Simulation summary

| formula | space group | case | functional | remark | result |
|---|---|---|---|---|---|
| CuCo₃Al₂ | P4/mmm | - | DFT-PBEsol | - | N(E) within ~0.4 eV of EF 0.923 states/eV per atom; spin polarization around the Fermi energy -29.26 %; G_VRH 106.4 GPa; E_Hill 270.3 GPa; C11 274.8 GPa; C12 154.3 GPa |
| PdSeS | P3m1 | Cl replacing S, 1-in-9 replacement | r²SCAN+D3(BJ) | - | N(E) within ~0.4 eV of EF 0.370 states/eV per atom |
| LaIrPdSb₂ | Cmme | - | mBEEF | doubtful: the k-mesh, or the interpolation on it, may be too coarse | N(E) within ~0.4 eV of EF 0.424 states/eV per atom |
| Sr₄Au₂N | I4/mmm | - | DFT-PBEsol | - | N(E) within ~0.4 eV of EF 0.496 states/eV per atom |
| Hf6CN | P312 | - | SCAN | - | N(E) within ~0.4 eV of EF 0.626 states/eV per atom; ΔE_mix vs. P6322 Hf₃N and P6322 Hf₃C -2.457 meV per atom |
| Sc₈FeCu₂ | C2/m | neutral Sc self-interstitial, 33-atom simulation cell | DFT (r2SCAN) | - | N(E) within ~0.4 eV of EF 0.749 states/eV per atom |
| InTe | Fm3̄m | neutral In on the Te site, 32-atom simulation cell | DFT-PBEsol | - | N(E) within ~0.4 eV of EF 0.392 states/eV per atom |
| 1T-NbS₂ | - | Ge replacing Nb, 1-in-9 replacement | r²SCAN+D3(BJ) | - | N(E) within ~0.4 eV of EF 0.455 states/eV per atom |
| Hf₂Zr₂O | P4/mmm | neutral Hf-site vacancy (12-fold site), 40-atom simulation cell | HSEsol | - | N(E) within ~0.4 eV of EF 0.578 states/eV per atom |
| PtCu₃ | Pm3̄m | neutral Cu-site vacancy, 32-atom simulation cell | DFT-PBEsol | - | N(E) within ~0.4 eV of EF 0.529 states/eV per atom |
| PdWP₂ | P6₃/mmc | Bi replacing P, 1-in-16 replacement | hybrid DFT (HSE06) | - | N(E) within ~0.4 eV of EF 0.209 states/eV per atom |
| tetragonal YSi₂ | - | Sb replacing Si, 1-in-36 replacement | DFT-PBEsol | - | N(E) within ~0.4 eV of EF 0.406 states/eV per atom |
| Cu₃In | P6₃/mmc | Hg replacing In, 1-in-6 replacement | LAK | - | N(E) within ~0.4 eV of EF 0.304 states/eV per atom |
| ScAgZn₂ | Fm3̄m | Lu replacing Sc, 1-in-8 replacement | DFT-PBEsol | - | N(E) within ~0.4 eV of EF 0.369 states/eV per atom |
| Hf₂Zr₂VSe₁₀ | C2/m | - | DFT (r2SCAN) | - | N(E) within ~0.4 eV of EF 0.264 states/eV per atom; spin polarization around the Fermi energy 52.36 %; largest on-site spin moment 1.475 μ_B |
| Ti₂Ir₂In | P4/mbm | neutral Ti-site vacancy, 30-atom simulation cell | r²SCAN+SOC | - | N(E) within ~0.4 eV of EF 0.633 states/eV per atom |
| Zr₈In₄Al₃Ga | I4/mmm | - | r²SCAN-L | - | N(E) within ~0.4 eV of EF 0.622 states/eV per atom |
| Ba₂Cu₄GeSb₃ | P4̄m2 | neutral Cu-site vacancy (site 1 of 3), 30-atom simulation cell | DFT-PBEsol | - | N(E) within ~0.4 eV of EF 0.384 states/eV per atom |
| Cr₄GeSe₈ | F4̄3m | - | hybrid DFT (HSE06) | - | N(E) within ~0.4 eV of EF 0.190 states/eV per atom; spin polarization around the Fermi energy 63.98 %; largest on-site spin moment 3.054 μ_B |
| Pd3NiSe6 | R3 | S substituting for Se (site 1 of 2), 1 in 24 | mBEEF | doubtful | N(E) within ~0.4 eV of EF 0.472 states/eV per atom |
| Zr₃SSe₄Te | P3m1 | - | HISS | doubtful: the average over energy may be far from the value at the Fermi level itself, and can even change the other way | N(E) within ~0.4 eV of EF 0.083 states/eV per atom |
| Y₂PtAl₆Ge₄ | R3̄m | neutral Pt on the Ge site (7-fold site), 52-atom simulation cell | hybrid DFT (HSE06) | - | N(E) within ~0.4 eV of EF 0.202 states/eV per atom |
| TiAuAlGa | Pmmm | - | r²SCAN+rVV10 | - | N(E) within ~0.4 eV of EF 0.456 states/eV per atom |
| AgAl | P2₁/m | neutral Al on the Ag site (site 1 of 2), 32-atom simulation cell | DFT (r2SCAN) | - | N(E) within ~0.4 eV of EF 0.231 states/eV per atom |